DFT results

compound & space group & system & functional & result \\
\hline
zinc orthosilicate & No. 122 & +1.5% biaxial strain in the (001) plane & mBJ & electron effective mass 0.43 electron masses \\
CdSnSe2 & No. 166 & - & GGA-PBE & density 6.260 g/cm³; mean distance to the nearest neighbour 2.926 Å; lattice constant a 4.200 Å; lattice constant c 20.27 Å; mean distance from the Cd site to its 6 nearest neighbours 2.895 Å \\